Simulation summary

When the reaction Al* + 3 F* + 3 CH3COOH(g) → Al vacancy + Al(CH3COO)3(g) + 3 HF(g) at a top Al atom (originally bonded to 3 O and 3 F) on fluorinated α-Al2O3(0001), with 15.3 F per nm² (1.37 nm² cell) is calculated with HSE06-D3(BJ)//r2SCAN+rVV10 (remark: r2SCAN+rVV10 missed its lab check on which materials etch), the energy change of the overall reaction per etched atom is 4.19 eV.
We ran HSE06 hybrid DFT on sulfur incorporated on the oxygen sublattice next to an oxygen vacancy (S<sub>O</sub>–V<sub>O</sub>) in α-quartz SiO<sub>2</sub> [No. 154] (charge -1, spin 1/2, about C1 symmetry, nucleus: S with 2 Si at 2.07 to 2.15 Å, part of the defect, 2.15 Å from the atom with the most spin) (remark: a lower, rearranged state exists) and found that its ³³S quadrupolar coupling constant C<sub>Q</sub> is -21.1 MHz, its asymmetry parameter η is 0.85, its site spin magnetisation (Voronoi-cell integration) is 0.029 electrons, its s-orbital spin population in the atom's PAW sphere is -0.001 electrons and its d contribution to the site's PAW-sphere spin magnetisation is 0.005 electrons.
When a Ga atom (bonded to 4 O; 3.76 Å from the defect) at an O vacancy holding one H (charge -1; as H on metal; the missing O was bonded to 3 Ga; nearest metals Ga at 1.5 Å, Ga at 2.1 Å, Ga at 2.4 Å, Ga at 3.7 Å and Ga at 3.8 Å) in amorphous 1:4:1 indium-gallium-zinc oxide is calculated with r2SCAN meta-GGA (remark: not checked against measurements; a learned potential made the glass; metals trap two of the electrons, and in HSE06 such forms are almost never as stable as charge +1; without the cell's charged background, about 0.2 eV higher per unit of positive charge; with the core hole its sign may differ), the initial-state Ga 1s binding energy relative to the average for gallium in the defect-free film is -0.08 eV and the ΔE<sub>B</sub>(Ga 1s, initial state) with respect to the same site in the defect-free cell is 0.01 eV.
When the conversion 2 BiF<sub>5</sub> (solid) → Bi<sub>2</sub>F<sub>10</sub> (gas) (chain structure, space group I4/m, 1 formula unit per primitive cell) is calculated with rev-vdW-DF2 (remark: this method missed its lab check on differences between like compounds; the crystal's bond lengths may be wrong, to judge by measurements; this functional's sublimation energies depend on the pseudopotentials), the static energy of sublimation ΔE<sub>sub</sub>, phonons and molecular vibrations excluded is 85.3 kJ mol⁻¹ and the enthalpy of sublimation at 298 K is 80.6 kJ mol⁻¹.
When a surface Zn atom (bonded to 3 O, and to O of the adsorbate; 1.4 Å below the adsorbate-free surface's top heavy atom) beside the adsorbed product of the step O-GaMe2* + H2O → O-GaMe(OH)* + CH4 (earlier: GaMe3 binds at O-H and loses Me as CH4) on hydroxylated wurtzite ZnO(0001) (5.6 bridging OH/nm²) (areal coverage of 0.92 per square nanometer) is calculated with PBEsol ΔSCF on r2SCAN+rVV10 geometries (remark: its lab check passed, but had no case like this; the slab has an unscreened polarization field; the slab's own field lowers the top's lines by roughly 0.2 eV against the substrate's; its calibration, in a metal, may not carry over; the product may have lower forms), the BE(Zn 2p3/2) relative to E<sub>vac</sub> of the surface prior to adsorption (single-line experimental calibration) is 1024.01 eV.
When chlorine incorporated on the oxygen sublattice next to niobium incorporated on the zirconium sublattice (Cl<sub>O</sub>–Nb<sub>Zr</sub>) in monoclinic ZrO<sub>2</sub> [No. 14] (-1 charge state, spin-1/2, at the O site with 3 Zr neighbors at an average distance of 2.09 Å, near-C1 symmetry) is calculated with r2SCAN on HSE06 geometries, the spin population summed over all Cl atoms is 0.03 electrons, the spin population summed over all Nb atoms is 0.82 electrons, the spin population summed over all O atoms is 0.18 electrons and the spin population summed over all Zr atoms is -0.03 electrons.
When an O atom (of a hydroxyl; neighbours Zn at 2.01 Å (which has 5 O), Zn at 2.01 Å (4 O), Zn at 2.02 Å (4 O); H at 0.971 Å; 0.97 Å from the defect) at interstitial H (charge +1; as a hydroxyl; nearest metals Zn at 2.2 Å, Zn at 2.4 Å, Zn at 2.4 Å, Zn at 2.5 Å and Zn at 3.2 Å) in amorphous In-Ga-Zn oxide (In:Ga:Zn = 2:1:3) (1 eV broadening, energy scale calibrated to ZnO's measured peak) is calculated with r2SCAN with half a core hole (remark: such values missed their lab check; a learned potential made the glass; includes a lasting rearrangement of the glass), the E<sub>onset</sub> (O K-edge, σ = 0.25 Mb) is 533.87 eV, the spectral centroid E<sub>c</sub> of the oxygen K-edge absorption in the range 528 to 548 eV is 540.50 eV, the O K-edge XANES peak energy (peak 1 of 2) is 535.8 eV and the energy of the 2nd of 2 peaks in the O K-edge XANES is 539.2 eV.
We ran PBEsol ΔSCF on r2SCAN+rVV10 geometries on a C atom (bonded to H and 2 C; one of 3 alike) of intact adsorbed MgCp2 on bare, unpassivated (100) TiN (areal coverage of 0.86 per square nanometer) (remark: not checked against measurements; partly dissociated, with a bond stretched by over 18%) and found that its core-level C 1s binding-energy shift (relative to C bonded to H, 2 C and Mg in gaseous MgCp2, after adding the adsorbate-free surface's work function) is -2.41 eV.
When the beryllium–vacancy pair (Be<sub>C</sub>–V<sub>C</sub>) in C [No. 227] (charge +1, spin 1/2, about Cs symmetry, nucleus: Be with 6 C at 1.95 to 2.07 Å, part of the defect, 2.03 Å from the atom with the most spin) is calculated with HSE06 hybrid DFT (remark: may not be the lowest state of this charge), the principal hyperfine value of Be-9, smallest in magnitude is -2.00 MHz, the principal ⁹Be hyperfine coupling of middle magnitude is 6.80 MHz and the principal hyperfine value of Be-9, largest in magnitude is 8.18 MHz.
When SiH<sub>4</sub>/Si-terminated Mo<sub>3</sub>Si(110) with an Cl precoverage of 8.9 nm⁻² (slab cell with a surface area of 1.35 nm²) is calculated with rev-vdW-DF2 (remark: this method missed its lab check on clean surfaces), the energy of adsorption (negative = exothermic) is -0.17 eV.
When decohesion at a (111) layer of ruthenium atoms substituting for iridium in Ir [No. 225] (Γ_Ru = 3.91 nm⁻² (1 per 4 primitive 2D cells), cell charge q = 0, cleaved between atomic planes spaced by 2.22 Å) is calculated with r2SCAN+rVV10 on r2SCAN geometries (remark: not checked against measurements; may be of another magnetic state), the rigid ΔW<sub>sep</sub> per Ru atom (doped minus pure crystal) is 0.31 eV, the σ<sub>max</sub> of the rigid traction–separation curve (estimated at the r²SCAN peak position) is 46.2 GPa and the relative change in cohesive strength vs. the pure crystal (estimated at the r2SCAN peak-stress separation) is 2.5 %.
We ran optB88-vdW//rev-vdW-DF2 on the HCOOH* → HCO* + OH* step on acac-precovered Rh(211) (1.7 acac nm⁻²) (1.78 nm² cell, acac: acetylacetonate) (remark: the same calculation in rev-vdW-DF2 missed its lab check on clean surfaces' barriers) and found that its barrier height from the adsorbed reactant to the transition state is 0.49 eV and its reverse reaction barrier with respect to separately adsorbed products is 1.07 eV.
We ran HSE06 hybrid DFT on nitrogen substituting for oxygen near the interface of amorphous Al<sub>2</sub>O<sub>3</sub> on amorphous InGa<sub>3</sub>Zn<sub>2</sub>O<sub>8</sub> (z = 2.5 Å into a-InGa<sub>3</sub>Zn<sub>2</sub>O<sub>8</sub> (z = 0 at interface 1), bonding neighbors: 2 Ga, 2 Zn) (remark: one site in one model; the glass itself may hold the carrier; includes a wider rearrangement of the stack; not converged with the cell's size; an unsure charge correction; this method missed its lab check) and found that its (+5/-1) charge transition level above the a-InGa<sub>3</sub>Zn<sub>2</sub>O<sub>8</sub> VBM is 2.22 eV, its E<sub>c</sub> − E(+5/-1), amorphous InGa<sub>3</sub>Zn<sub>2</sub>O<sub>8</sub> is 0.64 eV, its (+5/-1) charge transition level above the a-Al<sub>2</sub>O<sub>3</sub> VBM is 1.97 eV and its E<sub>c</sub> − E(+5/-1), amorphous Al<sub>2</sub>O<sub>3</sub> is 3.46 eV.
When the pre-reaction complex of the gas-phase insertion Nb(CH<sub>3</sub>)<sub>3</sub>Cl<sub>2</sub> + SiCl<sub>2</sub> → Nb(SiCl<sub>3</sub>)(CH<sub>3</sub>)<sub>3</sub>Cl (multiplicity: singlet) is calculated with PBE0-D3(BJ)//ωB97X-D3(BJ) (remark: not checked against measurements), the ΔH(298 K) relative to separated reactants is -30.3 kJ mol⁻¹.
When a Cl atom (bonded to 3 Co of the surface; one of 2 alike) of reacted AlMeCl2 (split into CH3Al (on Co) and 2 × Cl (on Co)) on bare Co(0001) (coverage 1.19 per nm²) is calculated with r2SCAN ΔSCF on r2SCAN+rVV10 geometries (remark: its lab check passed, but had no case like this; other products may be lower), the E<sub>B</sub>(Cl 2p3/2) (E<sub>F</sub> = 0, calibrated to one experimental line) is 198.71 eV.
When the aqueous cleavage of the Si-O bond of SiF3-OSiH3 (a cluster model of SiO2) by F⁻ (2 further explicit waters, etchant at 1 mol/L, associative path) is calculated with LC-ωPBE-D3(BJ)/SMD//B3LYP-D4 (remark: this method missed its lab check; the change with temperature is unreliable), the base-10 logarithm of the per-bond Eyring rate in s⁻¹ at 80 °C and an etchant concentration of 1 mol L⁻¹ is 5.9.
When an isolated slab with 6 metal-atom layers built from bulk P21/c HfO<sub>2</sub> in the (001) orientation (2×1 cell, bare, 2 Dy and 1 V_O per 53 Å² cell with Dy substituted for Hf, dopants in the outermost cation layer) is calculated with r2SCAN on r2SCAN+rVV10 geometries (remark: the same calculation in r2SCAN+rVV10 missed its lab check), the segregation energy of dysprosium relative to the middle of the film, negative if favourable is -1.011 eV per Dy.
When the dissociation of adsorbed HCOOH into adsorbed CHOH and O on (CH<sub>3</sub>)<sub>3</sub>CN-precovered Mo(321) (3.0 (CH<sub>3</sub>)<sub>3</sub>CN per nm²) (slab cell with a surface area of 1.67 nm²) is calculated with harmonic transition-state theory on r2SCAN+rVV10//rev-vdW-DF2 (remark: the same calculation in rev-vdW-DF2 missed its lab check on clean surfaces' barriers; the layer has a lower arrangement that the search missed; counts from the reactant's rearranged layer; the search may have missed a lower arrangement of the layer; any barrier to entering the layer is left out), the log10 of the unblocked reaction probability per gas-surface encounter at 300 °C (no blocking by the layer) is 0.0.
When an O atom (neighbours In at 2.13 Å (which has 5 O), In at 2.14 Å (5 O), In at 2.29 Å (5 O), In at 2.29 Å (5 O); 2.79 Å from the defect) at an O vacancy (charge +2; the missing O was bonded to 3 In and 1 Zn; nearest metals In at 2.0 Å, Zn at 2.2 Å, In at 2.2 Å, In at 2.9 Å and Zn at 3.1 Å) in amorphous 10:1:1 indium-gallium-zinc oxide is calculated with LAK on r2SCAN geometries (remark: such values missed their lab check; a learned potential made the glass; includes a lasting rearrangement of the glass), the ¹⁷O quadrupolar coupling constant C_Q is 2.31 MHz and the electric field gradient asymmetry parameter is 0.35.
We ran rev-vdW-DF2 on the reaction Co(iPr-amd)2(g) + 4 SiH2Cl2(g) → CoSi2(s) + 2 SiHCl3(g) + 4 CH3CCH(g) + 2 CH3CN(g) + 8 H2(g) + N2(g) + 2 HCl(g) (iPr-amd: N,N'-diisopropylacetamidinate) (remark: this method missed its lab check, putting depositions too far uphill) and found that its ZPE-uncorrected reaction energy (electronic energies only) is 12.30 eV, its Gibbs reaction energy at 200 °C, all gases at 1 bar each is 0.70 eV, its Gibbs reaction energy at 300 °C, all gases at 1 bar each is -1.29 eV and its Gibbs reaction energy at 400 °C, all gases at 1 bar each is -3.30 eV.
We ran one-shot HSE06 on r2SCAN+rVV10 orbitals and geometries on a substrate-free Hf<sub>0.5</sub>Zr<sub>0.5</sub>O<sub>2</sub> film with a thickness of 8 cation layers, cut parallel to the (011) plane of the polar Pca21 crystal (polar axis along c, alternating Hf/Zr layers, 3 F⁻ added to the positive face and 3 F substituted for O on the negative face per 1×2 cell (75 Å²)) (remark: not checked against measurements; includes the effect of the field from its faces' net charge; the bare film is only metastable; it may have no barrier to the lower form; only metastable) and found that its reaction energy per pair of surface charges added to the bare film, consuming HF and releasing H<sub>2</sub>O (negative = favorable) is -3.056 eV.
When the gas-phase ligand exchange WH3Cl2 + SiH4 → WH4Cl + SiH3Cl is calculated with transition-state theory with Eckart tunneling on PBE0-D3(BJ)//ωB97X-D3(BJ) (remark: not checked against measurements; strong spin-orbit coupling is left out), the log₁₀ of the rate coefficient in cm³ molecule⁻¹ s⁻¹ at 100 °C in the high-pressure limit is -22.8, the log₁₀ of the rate coefficient in cm³ molecule⁻¹ s⁻¹ at 200 °C in the high-pressure limit is -20.8, the log₁₀ of the rate coefficient in cm³ molecule⁻¹ s⁻¹ at 300 °C in the high-pressure limit is -19.4 and the log₁₀ of the rate coefficient in cm³ molecule⁻¹ s⁻¹ at 400 °C in the high-pressure limit is -18.4.
When the hydrolysis of the Si-H bond of SiH<sub>2</sub>(GeH<sub>3</sub>)-H (a cluster model of SiGe) by water assisted by NH<sub>3</sub> in aqueous solution (associative attack at 1 molar etchant, with 3 more water molecules included explicitly) is calculated with PBE0-D3(BJ)/SMD//B3LYP-D4 (remark: this method missed its lab check), the G<sub>rel</sub> of the reactant complex (RC) at 25 °C, with the infinitely separated reactants set to zero is 27.9 kJ mol⁻¹, the G(TS1) − G(separated reactants) for Si–O bond formation with H transfer at 25 °C is 71.8 kJ mol⁻¹, the Gibbs free energy of the intermediate (adduct) relative to the separated reactants at 25 °C is 56.5 kJ mol⁻¹, the Gibbs energy change from the separated reactants to transition state 2 (Si–H bond scission accompanied by hydrogen transfer) at 25 °C is 85.0 kJ mol⁻¹ and the ΔG<sub>PC</sub> relative to isolated reactants (T = 25 °C) is -29.9 kJ mol⁻¹.
We ran ωB97M-V with measured sublimation enthalpies on the WF<sub>6</sub>/HCOOH process for W, WF<sub>6</sub>(g) + 3 HCOOH(g) → W(s) + 3 CO<sub>2</sub>(g) + 6 HF(g) (remark: this method missed its lab check) and found that its reaction enthalpy at 298 K is 1.56 eV.